[r2SCAN] Sr3Mg4Ge4 (space group Immm, #71): elastic constant C44 = 40.5 GPa, elastic constant C55 = 40.0 GPa, elastic constant C66 = 46.9 GPa
[r2SCAN+rVV10] Nd3Au3Sb4 (space group I-43d, #220): elastic constant C11 = 144 GPa, elastic constant C12 = 58.6 GPa, elastic constant C44 = 46.9 GPa
[r2SCAN] NbN (space group P-62m, #189): elastic constant C11 = 516 GPa, elastic constant C12 = 209 GPa, elastic constant C13 = 153 GPa, elastic constant C33 = 640 GPa, elastic constant C44 = 179 GPa
[r2SCAN] VMn3Pd12 (space group P4/mmm, #123): elastic constant C11 = 216 GPa, elastic constant C12 = 147 GPa, elastic constant C13 = 138 GPa, elastic constant C33 = 208 GPa, elastic constant C44 = 90.6 GPa, elastic constant C66 = 96.5 GPa
[r2SCAN] α-LiAlH4: elastic constant C44 = 11.6 GPa, elastic constant C55 = 11.8 GPa, elastic constant C66 = 9.9 GPa, elastic constant C15 = -1.7 GPa, elastic constant C25 = 0.2 GPa, elastic constant C35 = -3.9 GPa
[r2SCAN] RhZr3S6 (space group R-3): elastic constant C15 = -6.8 GPa
[r2SCAN] TiV2Mo3B4 (space group Amm2, #38): elastic constant C44 = 219 GPa, elastic constant C55 = 224 GPa, elastic constant C66 = 231 GPa
[r2SCAN+rVV10] PdSnS3 (space group C2/m, #12): elastic constant C46 = 0.2 GPa
[r2SCAN+U] groatite (NaCaMn2(HPO4)2(PO4)): elastic constant C46 = 8.9 GPa
[r2SCAN+rVV10] C28H30MnN6O8S2 (space group P-1, #2): elastic constant C24 = 2.0 GPa, elastic constant C25 = 1.4 GPa, elastic constant C26 = -0.3 GPa, elastic constant C34 = -7.3 GPa, elastic constant C35 = -0.1 GPa, elastic constant C36 = -1.7 GPa
[r2SCAN] SrAu3Si (space group I4mm, #107): elastic constant C11 = 137 GPa, elastic constant C12 = 47.9 GPa, elastic constant C13 = 83.2 GPa, elastic constant C33 = 118 GPa, elastic constant C44 = 18.5 GPa, elastic constant C66 = 13.6 GPa
[r2SCAN+rVV10] BaAu2AsSe4 (space group I222): elastic constant C11 = 57.4 GPa, elastic constant C12 = 30.5 GPa, elastic constant C13 = 21.1 GPa, elastic constant C22 = 38.3 GPa, elastic constant C23 = 27.1 GPa, elastic constant C33 = 45.2 GPa